Calculated properties

r²SCAN run on Mg3Hg2SeTe4 (R3m), -2% biaxial strain in the (0001) plane finished: conduction-band effective mass = 0.10 m₀
PBEsol run on BeSeTe3Zn3 (Amm2) finished: conduction-band effective mass = 0.12 m₀
AM05 run on Rb2UO4 (Cmmm) (remark: doubtful) finished: conduction-band effective mass = 6.78 m₀
rev-vdW-DF2 run on MgO3Sn2 (C2/m), -1% (001) biaxial strain (remark: doubtful) finished: conduction-band effective mass = 0.43 m₀
rVV10 run on C10H22MnN4O16P4 (P-1), external pressure of 5 GPa (remark: doubtful) finished: conduction-band effective mass = 5.30 m₀
BLYP run on beta-lithium nitride finished: conduction-band effective mass = 0.39 m₀
HSE06 run on AgAs2K4Rb (R-3m) finished: conduction-band effective mass = 0.20 m₀
HSE06+D3 run on carbon ditelluride (CTe2) (Pbcn) (remark: doubtful) finished: conduction-band effective mass = 0.74 m₀